| formula | symmetry | method | remark | result |
|---|---|---|---|---|
| HfMnCuRh | F-43m | vdW-DF-cx+SOC | - | electronic density of states near the Fermi level (within about 0.2 eV) 0.769 states/eV per atom; largest single-site spin moment (m_max) 3.654 μB; largest orbital moment magnitude on any atom 0.021 μB |
| CuPt₇ | Fm3̄m, #225 | AM05 | doubtful | electronic density of states near the Fermi level (within about 0.2 eV) 1.246 states/eV per atom |